Computed values

A Hg-for-Zn substitution (Hg_Zn) in BaZnIn3 in I4mm (1 in 5) was studied in DFT (r2SCAN), where its lattice parameter along the a axis equals 4.818 Å, its c equals 12.00 Å, its ⟨d⟩ from the doped site to its 5 NNs equals 2.915 Å and its ΔV/V (per-atom volumes) equals 1.435 %.

Within hybrid DFT (HSE06), a (010)-oriented surface of Fe4Co3PtNi2 in Amm2 (7.2 Å film) is found to have a total magnetic moment per atom of 2.03 Bohr magnetons per atom.

Within DFT (r2SCAN), neutral Sc on the Ba site (Sc_Ba) in Ba2ScHfO6 in Fm-3m (30-atom cell, from the pure elements) is found to have a ΔE_f of -1.78 eV.

Within DFT (r2SCAN), a (110)-oriented surface of CuGaOS in P21/c (8.9 Å film) is found to have a computed bandgap of 1.60 eV.

Y5Ir4Ni in P4/mmm was studied in BLYP, where its density of electronic states g(E) within roughly 0.2 eV on either side of the Fermi level equals 0.552 states/eV per atom.

Within r²SCAN+rVV10, a Fe-for-S substitution (Fe_S) in SO3 in P21/c (1 in 8) (remark: doubtful) is found to have a ΔE_sub of 1.94 eV.

Within rVV10, CrS2 in R3m is found to have an electron effective mass m* of 1.37 m₀.

A (11-20)-oriented surface of V2SnO6 in P-31m (4.9 Å film) was studied in hybrid DFT (HSE06), where its total magnetic moment per atom equals 0.00 Bohr magnetons per atom.

Hf substituting for W in WRh3 in P63/mmc (1 in 6) was studied in DFT (r2SCAN) (remark: doubtful), where its ΔE_sub equals -2.14 eV.

A Ba-for-Y substitution (Ba_Y) in orthorhombic LaYO3 (1 in 8) was studied in DFT-PBEsol, where its total spin magnetic moment of the cell equals 1 μ_B and its largest on-site spin moment equals 0.339 μ_B.

Li substituting for Sn in D019 Ti3Sn in P63/mmc (1 in 6) was studied in hybrid DFT (HSE06), where its density of electronic states g(E) within roughly 0.4 eV on either side of the Fermi level equals 0.665 states/eV per atom.

Within AM05, SrPdP in I41md is found to have a density of electronic states g(E) within roughly 0.4 eV on either side of the Fermi level of 0.446 states/eV per atom.

The neutral Li vacancy (V_Li) in LiYPo2 in R-3m (28-atom cell, from the pure elements) was studied in DFT-PBEsol (remark: doubtful), where its ΔE_f equals 1.65 eV.

The (100) surface of Li2AgAsS4 in I-42m (5.5 Å film) was studied in DFT-PBEsol, where its computed direct band gap equals 1.909 eV.

A (001)-oriented surface of orthorhombic UB2C (8.1 Å film) was studied in rVV10+SOC, where its WF equals 4.64 eV.

Within SOGGA, a Co-for-Ni substitution (Co_Ni) in RuPt2NiAl4 in I4/mmm (1 in 4) is found to have a density of electronic states g(E) within roughly 0.4 eV on either side of the Fermi level of 0.342 states/eV per atom.

A (11-20)-oriented surface of RbNiInCl6 in P312 (12.7 Å film) was studied in DFT (r2SCAN), where its total magnetic moment per atom equals 0.22 Bohr magnetons per atom.

Within DFT (r2SCAN), As substituting for Ge (site 4 of 5) in Ge5C in P-3m1 (1 in 40) is found to have a lattice parameter along the a axis of 3.793 Å, a c of 18.58 Å, a ⟨d⟩ from the doped site to its 4 NNs of 2.446 Å and a ΔV/V (per-atom volumes) of 0.560 %.

A thin (010)-oriented layer of Y3FeAg (about 8 Å thick (on the ordered crystal's own axes), with Au for the outermost Ag) was studied in DFT-PBEsol, where its computed bandgap equals 0.00 eV.

Within DFT (LDA), the (001) surface of IrSbTe in P213 (12.8 Å film) is found to have a surface energy γ of 1.42 J m-2.

Within hybrid DFT (HSE06), a (110)-oriented surface of VRhNiZn in P4mm (3.8 Å film) is found to have a WF of 4.40 eV.

Within BEEF-vdW, LaTaGe in P4/nmm is found to have a density of electronic states g(E) within roughly 0.4 eV on either side of the Fermi level of 0.762 states/eV per atom.

A (0001)-oriented surface of Mg4PdZn2 in R-3m (14.4 Å film) was studied in DFT (LDA), where its WF equals 3.60 eV.

Ta substituting for Co in hcp Co in P63/mmc (1 in 36) was studied in DFT (r2SCAN) (remark: doubtful: it includes the strain energy of another functional's geometry), where its ΔE_sub equals 0.58 eV.